Calculated properties

[DFT (LDA)] ScGaAl2N4 (space group Cmmm, No. 65), at 8 gigapascals: computed smallest direct gap = 2.144 eV
[DFT (LDA)] CsScTe2 (space group R-3m, No. 166): computed smallest direct gap = 1.088 eV